| Crystal | Symmetry | Method | Density of states within about 0.4 eV of the Fermi energy [states/eV per atom] |
|---|---|---|---|
| Mg4LaCu | P-62m | r2SCAN+SOC | 0.619 |